Calculated properties

- Sc5InN6 in P2/m: r²SCAN B_0 208 GPa